| Crystal | System | Theory | Remark | log10 kb (s⁻¹ per site, unit coverages) at 300 °C | Base-10 logarithm of the reaction probability per incident gas molecule at 300 °C, if not blocked by the layer |
|---|---|---|---|---|---|
| NiCl2* dissociation to NiCl* and Cl* on the Ni/Si-terminated NiSi(111) surface at a preadsorbed H coverage of 2.6 nm⁻² | supercell area of 1.16 nm² | harmonic transition-state theory on RPBE//rev-vdW-DF2 | the layer rearranges into a higher form than its reference, and a lower one may exist | 5.4 | 0.0 |